DFT results

According to r2SCAN meta-GGA, the neutral point defect V(S) in RbPt2S3 (R-3m, rhombohedral) (in the sulfur-rich limit) has a formation energy of 2.70 eV.
At the revTPSS level, LaZn11 (I41/amd, tetragonal) shows a net magnetic moment of 0.00 μB/atom.
According to r2SCAN meta-GGA, Nd4Mg3Os2 (P2/m, monoclinic) has a density of 7.07 g/cm³, an energy above competing phases of 48 meV/atom and a states at Fermi level of 0.77 per eV per atom.
At the r2SCAN+rVV10 level, the (301) surface of La3In4Ge (I4/mcm) shows a surface energy of 1.08 J/m2.
At the HSE06 hybrid DFT level, Y2O2(O2) (C2/m, monoclinic) shows a computed least direct gap of 5.90 eV.
At the r2SCAN meta-GGA level, K3Mn2O8 (R-3m, rhombohedral) (remark: the magnetic order is undecided) shows a largest atomic moment of 0.42 μB, a magnetisation of 0.06 T, a size of the spin polarisation at Fermi level of 100 % and a lead of parallel spins over the best other order of 3 meV per magnetic atom.
At the r2SCAN+rVV10 level, Sr5Si2P (I4/mcm) (remark: with most of the surface rearranged) shows an elongation of the equilibrium shape of 1, a flatness of the equilibrium shape of 1.27, a share of the equilibrium shape on its main form of face of 49 %, a mean surface energy of the equilibrium shape of 0.70 J/m², a formation energy of a 5 nm particle of -0.540 eV per atom and a sphericity of the equilibrium shape of 0.94.
At the r2SCAN meta-GGA level, Mn5Sn3 (P63/mcm, hexagonal) shows a density of 7.21 g/cm³, an energy above competing phases of 90 meV/atom, a cohesive energy of 3.21 eV/atom and a states at Fermi level of 0.44 per eV per atom.
At the r2SCAN+rVV10 level, Ni2SnTe2 (P63/mmc, hexagonal) shows an elongation of the equilibrium shape of 1, a flatness of the equilibrium shape of 3.01, a share of the equilibrium shape on its main form of face of 55 %, a mean surface energy of the equilibrium shape of 0.56 J/m², a formation energy of a 5 nm particle of -0.172 eV per atom and a sphericity of the equilibrium shape of 0.77.
In experiments on LaC2 (I4/mmm), the density is 5.3 g/cm³ (C11 type, tetragonal). According to r2SCAN meta-GGA, alpha-lanthanum dicarbide has a density of 5.27 g/cm³, an energy above competing phases of -13 meV/atom, a cohesive energy of 6.71 eV/atom and a states at Fermi level of 0.32 per eV per atom.
According to HSEsol, ordered Hg0.25Cd0.75O (Pmn21, orthorhombic) has a net magnetic moment of 0.00 μB/atom.
According to r2SCAN meta-GGA, CaCu9Si2 (I41/amd, tetragonal) has a bulk modulus of 127 GPa.
According to r2SCAN+rVV10, the (011) surface of Y2Cu2Zn (Immm) has a surface energy of 1.34 J/m2.
At the r2SCAN meta-GGA level, Sc3IrC4 (C2/m, monoclinic) shows a net magnetic moment of 0.00 μB/atom.
According to r2SCAN meta-GGA, ScAl2 (Cmmm) has a spin polarisation of the current, negative for the minority spin of 0.00 %, a lowest plasma frequency of any direction of 3.35 eV, a highest plasma frequency of any direction of 4.93 eV, a resistivity times mean free path of 15.7 10⁻¹⁶ Ω m², a resistivity times mean free path, along the best axis of 11.8 10⁻¹⁶ Ω m² and a resistivity times mean free path, along the worst axis of 22.2 10⁻¹⁶ Ω m².
According to r2SCAN meta-GGA, Sc8Al7CrF48 (R-3, rhombohedral) has a density of 2.93 g/cm³, an energy above competing phases of 2 meV/atom and a cohesive energy of 5.63 eV/atom.